Simulation summary

Formula	Space group	System	Functional	Remark	Result
ZnSb2O6	P42/mnm	(100) surface, 9.4 Å film	rev-vdW-DF2	doubtful: it includes the strain energy of another functional's geometry	surface formation energy 1.18 J/m²
Mg5ZnO6	Cmmm	-	PBE0	-	calculated maximum gap around the Fermi energy 5.405 eV; calculated energy gap between occupied and unoccupied states 5.405 eV
BP	Imm2	neutral B-on-P antisite, under -1.2% of biaxial strain in the (110) plane, 32-atom cell, P-rich	LDA	doubtful: it includes the strain energy of another functional's geometry	ΔE_f 4.19 eV
InAlO3	Cm	-	GGA-PBE	-	enthalpy of formation -2.12 eV atom⁻¹